Computed values

r2SCAN predicts that K2SrP2O6 (C2/m) has a F_vib(50 K) of 72 meV per atom, a F_vib(100 K) of 69 meV per atom, a F_vib(200 K) of 57 meV per atom, a F_vib(298 K) of 36 meV per atom, a F_vib(600 K) of -62 meV per atom and a F_vib(1000 K) of -246 meV per atom.

r2SCAN+rVV10 predicts that C6H4N10S2Zn (C2/c) has a F_vib(50 K) of 156 meV per atom, a F_vib(100 K) of 154 meV per atom, a F_vib(200 K) of 145 meV per atom, a F_vib(298 K) of 132 meV per atom, a F_vib(600 K) of 67 meV per atom and a F_vib(1000 K) of -62 meV per atom.

r2SCAN+rVV10 gives K3Ag3As2 (R-3m) a F_vib(50 K) of 19 meV per atom, a F_vib(100 K) of 12 meV per atom, a F_vib(200 K) of -16 meV per atom, a F_vib(298 K) of -56 meV per atom, a F_vib(600 K) of -223 meV per atom and a F_vib(1000 K) of -504 meV per atom.

r2SCAN+U gives MnTiO3 (Cmcm) a F_vib(50 K) of 67 meV per atom, a F_vib(100 K) of 65 meV per atom, a F_vib(200 K) of 56 meV per atom, a F_vib(298 K) of 39 meV per atom, a F_vib(600 K) of -50 meV per atom and a F_vib(1000 K) of -222 meV per atom.

r2SCAN gives Y10RhAl3 (P63/mmc) a F_vib(50 K) of 23 meV per atom, a F_vib(100 K) of 18 meV per atom, a F_vib(200 K) of -6 meV per atom, a F_vib(298 K) of -41 meV per atom, a F_vib(600 K) of -194 meV per atom and a F_vib(1000 K) of -456 meV per atom.

r2SCAN predicts that CaBiO2Cl (P21/m) has a F_vib(50 K) of 46 meV per atom, a F_vib(100 K) of 43 meV per atom, a F_vib(200 K) of 27 meV per atom, a F_vib(298 K) of 2 meV per atom, a F_vib(600 K) of -114 meV per atom and a F_vib(1000 K) of -325 meV per atom.

r2SCAN gives Ca5Ga6O14 (Cmc21) a F_vib(50 K) of 65 meV per atom, a F_vib(100 K) of 63 meV per atom, a F_vib(200 K) of 54 meV per atom, a F_vib(298 K) of 37 meV per atom, a F_vib(600 K) of -52 meV per atom and a F_vib(1000 K) of -226 meV per atom.

r2SCAN+U gives CaFeTeO6 (P312) (remark: Force constants that were fitted to randomly displaced supercells do give a clearly imaginary mode, which these waves may have missed) a F_vib(50 K) of 71 meV per atom, a F_vib(100 K) of 69 meV per atom, a F_vib(200 K) of 61 meV per atom, a F_vib(298 K) of 46 meV per atom, a F_vib(600 K) of -35 meV per atom and a F_vib(1000 K) of -197 meV per atom.

r2SCAN predicts that Hf(SO4)2 (Pnma) has a F_vib(50 K) of 98 meV per atom, a F_vib(100 K) of 96 meV per atom, a F_vib(200 K) of 88 meV per atom, a F_vib(298 K) of 74 meV per atom, a F_vib(600 K) of 1 meV per atom and a F_vib(1000 K) of -146 meV per atom.

r2SCAN gives HoBi2O4I (P4/mmm) a F_vib(50 K) of 45 meV per atom, a F_vib(100 K) of 41 meV per atom, a F_vib(200 K) of 24 meV per atom, a F_vib(298 K) of -2 meV per atom, a F_vib(600 K) of -122 meV per atom and a F_vib(1000 K) of -338 meV per atom.

r2SCAN+U+rVV10 gives CoMn2O6 (C2/m) a F_vib(50 K) of 83 meV per atom, a F_vib(100 K) of 82 meV per atom, a F_vib(200 K) of 77 meV per atom, a F_vib(298 K) of 67 meV per atom, a F_vib(600 K) of 2 meV per atom and a F_vib(1000 K) of -137 meV per atom.

r2SCAN+rVV10 predicts that AtCl3 (Cmc21) has a F_vib(50 K) of 23 meV per atom, a F_vib(100 K) of 16 meV per atom, a F_vib(200 K) of -13 meV per atom, a F_vib(298 K) of -52 meV per atom, a F_vib(600 K) of -216 meV per atom and a F_vib(1000 K) of -493 meV per atom.

r2SCAN predicts that SmCuS2 (P21/c) has a F_vib(50 K) of 32 meV per atom, a F_vib(100 K) of 28 meV per atom, a F_vib(200 K) of 10 meV per atom, a F_vib(298 K) of -20 meV per atom, a F_vib(600 K) of -153 meV per atom and a F_vib(1000 K) of -388 meV per atom.

r2SCAN predicts that Gd4Al4O11 (Pm) has a F_vib(50 K) of 70 meV per atom, a F_vib(100 K) of 68 meV per atom, a F_vib(200 K) of 60 meV per atom, a F_vib(298 K) of 45 meV per atom, a F_vib(600 K) of -36 meV per atom and a F_vib(1000 K) of -199 meV per atom.

r2SCAN gives FeSi (Pm-3m) a F_vib(50 K) of 58 meV per atom, a F_vib(100 K) of 58 meV per atom, a F_vib(200 K) of 51 meV per atom, a F_vib(298 K) of 36 meV per atom, a F_vib(600 K) of -47 meV per atom and a F_vib(1000 K) of -215 meV per atom.

r2SCAN predicts that brown phase BaNd2CuO5 has a F_vib(50 K) of 50 meV per atom, a F_vib(100 K) of 47 meV per atom, a F_vib(200 K) of 34 meV per atom, a F_vib(298 K) of 12 meV per atom, a F_vib(600 K) of -95 meV per atom and a F_vib(1000 K) of -294 meV per atom.

r2SCAN gives Ba3HfIr2O9 (P63/mmc) a F_vib(50 K) of 56 meV per atom, a F_vib(100 K) of 54 meV per atom, a F_vib(200 K) of 42 meV per atom, a F_vib(298 K) of 21 meV per atom, a F_vib(600 K) of -80 meV per atom and a F_vib(1000 K) of -271 meV per atom.

r2SCAN predicts that MnFe3Te4 (Cm) has a F_vib(50 K) of 24 meV per atom, a F_vib(100 K) of 18 meV per atom, a F_vib(200 K) of -8 meV per atom, a F_vib(298 K) of -44 meV per atom, a F_vib(600 K) of -200 meV per atom and a F_vib(1000 K) of -466 meV per atom.

r2SCAN gives In3GaO6 (R-3) a F_vib(50 K) of 63 meV per atom, a F_vib(100 K) of 62 meV per atom, a F_vib(200 K) of 53 meV per atom, a F_vib(298 K) of 36 meV per atom, a F_vib(600 K) of -51 meV per atom and a F_vib(1000 K) of -222 meV per atom.

r2SCAN predicts that LiYSiO4 (P21/c) has a F_vib(50 K) of 83 meV per atom, a F_vib(100 K) of 82 meV per atom, a F_vib(200 K) of 75 meV per atom, a F_vib(298 K) of 63 meV per atom, a F_vib(600 K) of -9 meV per atom and a F_vib(1000 K) of -157 meV per atom.

r2SCAN+rVV10 gives MgBr2·2H2O (C2/m) a F_vib(50 K) of 158 meV per atom, a F_vib(100 K) of 155 meV per atom, a F_vib(200 K) of 143 meV per atom, a F_vib(298 K) of 123 meV per atom, a F_vib(600 K) of 33 meV per atom and a F_vib(1000 K) of -133 meV per atom.

r2SCAN+rVV10 predicts that Sc4GeTe4 (C2/m) has a F_vib(50 K) of 27 meV per atom, a F_vib(100 K) of 22 meV per atom, a F_vib(200 K) of 1 meV per atom, a F_vib(298 K) of -32 meV per atom, a F_vib(600 K) of -175 meV per atom and a F_vib(1000 K) of -424 meV per atom.

r2SCAN predicts that Ba4PdO6 (R-3c) has a F_vib(50 K) of 45 meV per atom, a F_vib(100 K) of 42 meV per atom, a F_vib(200 K) of 27 meV per atom, a F_vib(298 K) of 2 meV per atom, a F_vib(600 K) of -112 meV per atom and a F_vib(1000 K) of -322 meV per atom.

r2SCAN+U predicts that V2OF5 (P1) has a F_vib(50 K) of 60 meV per atom, a F_vib(100 K) of 59 meV per atom, a F_vib(200 K) of 49 meV per atom, a F_vib(298 K) of 32 meV per atom, a F_vib(600 K) of -59 meV per atom and a F_vib(1000 K) of -235 meV per atom.